First-principles data

Q: What does r2SCAN+rVV10 give for an isolated Cu adatom on Al(110) (remark: the adatom is metastable, as it's lower once it enters or rearranges the surface)?
A: The shortest distance to an Al atom at the most stable adsorption site is 2.39 Å, the vertical adatom height in the most favourable adsorption site, referenced to the clean surface's outermost atom is 0.87 Å, the Bader charge in the ground-state adsorption site is -1.72 e and the absolute value of the Hirshfeld-projected spin moment on the adatom, most stable site is 0.00 Bohr magnetons.